Ti₇NbC₄ (#160) | DFT (PBEsol) | calculated band gap: 0.0 eV
GeSi₂ (#156), under uniaxial strain of -2.4% in the [0001] direction | HSE06 hybrid DFT | calculated band gap: 0.9 eV
Au₄AgIn (#12), under uniaxial strain of +1.6% in the [001] direction | vdW-DF3-opt1 | calculated band gap: 0.0 eV
Al2SnSe (I-42d), +2% biaxial strain in the (110) plane | HSE06 hybrid DFT | calculated band gap: 1.3 eV
Cu₂CdGeSe₃Te (#8), under uniaxial strain of +0.5% in the [010] direction | r2SCAN meta-GGA (remark: doubtful: the gap is so narrow that the bands may be crossed or inverted) | calculated band gap: 0.1 eV
Cu₂InN (#166) | HSE06 hybrid DFT | calculated band gap: 0.0 eV
Pb4CdTe5 (I4/m) | TM | calculated band gap: 0.2 eV
GeBi₂Se₄ (#166), at 1.5 gigapascals | HSE06 hybrid DFT | calculated band gap: 0.7 eV